compound, space group, case, theory, remark, DOS within ~0.2 eV of E_F [states/eV per atom]
hexagonal TiPdGe, #189, +2.4% equibiaxial strain in (0001), rSCAN, -, 0.364
tetragonal VAg3Cu2, #123, -, HSE06, not the ground state; doubtful, 0.515